cubic yttrium oxide in Ia$\bar{3}$, pair made of an O monovacancy and an Al-on-Y substitution (V$_{O}$–Al$_{Y}$), charge +1, spin 1/2, on the Y site with 6 O at a mean 2.28 Å, about C1 symmetry, nucleus: Y with 5 O at 2.21 to 2.37 Å, with the most spin by DD-PBE0 on HSE06 geometries (remark: hardly checked against measurements for such a metal; the orbital term is left out, and may be large; the isotropic part lacks core polarization) => ⁸⁹Y isotropic hyperfine coupling constant -84.9 MHz, anisotropic ⁸⁹Y hyperfine parameter b (A∥ = a + 2b) -6.03 MHz
cubic diamond (carbon), substitutional Y dopant (Y$_{C}$), charge 0, spin 1/2, about Cs symmetry, nucleus: Y with 12 C at 1.94 to 2.65 Å, part of the defect, 1.94 Å from the atom with the most spin by PBEsol on HSE06 geometries (remark: hardly checked against measurements for such a metal; the orbital term is left out, and may be large; the isotropic part lacks core polarization) => ⁸⁹Y isotropic hyperfine coupling constant 6.08 MHz, anisotropic ⁸⁹Y hyperfine parameter b (A∥ = a + 2b) -18.7 MHz
HfSiO4 in I41/amd, N on O's site next to Y on Hf's site, charge 0, spin 1, about Cs symmetry, nucleus: Y with 7 O at 2.19 to 2.38 Å and 1 N at 2.68 Å, part of the defect, 2.68 Å from the atom with the most spin by PBEsol on HSE06 geometries (remark: the isotropic part lacks core polarization) => ⁸⁹Y isotropic hyperfine coupling constant 1.12 MHz, anisotropic ⁸⁹Y hyperfine parameter b (A∥ = a + 2b) -1.21 MHz